formula, symmetry, case, functional, formation enthalpy [eV atom⁻¹], lab value
monoclinic Ag2Cd5In4Se12, P21, -, r2SCAN+rVV10, -0.64, -
K4PtTe2, R-3m, -, r2SCAN+rVV10, -0.93, -
monoclinic TlAlF4, C2/c, -, HSE06, -3.12, -
tetragonal LuNbO4, I41/amd, -, HSE06, -3.14, -
cubic KBH4, F-43m, -, r2SCAN+rVV10, -0.43, "formation enthalpy = -227 kJ/mol (cubic, 298 K)"
orthorhombic LiMg2Ta3O10, Amm2, -, HSE06, -2.89, -
rhombohedral Ba2Bi, R-3m, NM calculation, r2SCAN+rVV10, -0.82, -
orthorhombic Ga2SiO5, Cmc21, -, r2SCAN, -2.35, -
tetragonal Y2Pb2Sn, P4/mmm, -, r2SCAN, -0.47, -
monoclinic InZrS3Cl, P21/m, -, r2SCAN, -1.39, -
L12 TiCo3, Pm-3m, -, PBE, -0.26, -
monoclinic SrS4O13, C2/c, -, r2SCAN+rVV10, -1.62, -
rhombohedral Ti2Al6SiC, R-3m, -, r2SCAN, -0.20, -
trigonal Sc3C2Cl, P-3m1, -, r2SCAN, -1.20, -
CuNbCl6, R3, -, r2SCAN, -1.26, -
cubic Hg3S2F2, I213, -, r2SCAN, -0.90, -
PbTe, P63/mmc, -, r2SCAN+rVV10, -0.45, "PbTe (altaite, Fm-3m): formation enthalpy = -70.91 kJ/mol (298 K)"
orthorhombic RbK2Ba3P3, Amm2, -, r2SCAN+rVV10, -0.81, -
rhombohedral KAg4Sb2, R-3m, -, r2SCAN, -0.18, -
orthorhombic La2YbRu2, Cmmm, -, PBE, -0.06, -
tetragonal MgIn2Cl4, I4/mmm, -, r2SCAN+rVV10, -1.49, -
hexagonal Zr6BePb2, P-62m, -, PBE, -0.20, -
hexagonal WSe2, P-6m2, -, r2SCAN+D4, -0.59, "WSe2 (P63/mmc): formation enthalpy = -190.2 kJ/mol (298.15 K, third-law evaluation of vapour pressures at 1173-1423 K, uncertainty 10 kJ/mol, Knudsen effusion)"
cubic NaPdH, P213, -, r2SCAN, -0.18, -
tetragonal MgInBiH, P4/nmm, -, r2SCAN, -0.08, -
cubic IrZn, Pm-3m, -, r2SCAN, -0.17, -
monoclinic GaAsO4, P21/c, -, r2SCAN+rVV10, -1.71, GaAsO4 (P3121): formation enthalpy = -240.6 kcal/mol (298 K)
rhombohedral HfSnO3, R-3, -, HSE06, -2.59, -
cubic NaTcSiO6, F-43m, -, r2SCAN, -1.86, -
orthorhombic BeBrCl, Cmc21, -, r2SCAN+rVV10, -1.42, -
tetragonal Cu3Tl2Al8Pb2, I4/mmm, -, r2SCAN, -0.08, -
tetragonal Pt2NiGe, I4/mcm, -, PBE, -0.30, -